Q: What does rev-vdW-DF2 give for Hg2SeS (P2_1/m)?
A: The E_form is -0.14 eV/atom.

Q: What does HSE give for Al2BPAs2 (P3m1) (remark: doubtful: it includes the strain energy of another functional's geometry)?
A: The E_form is -0.23 eV/atom.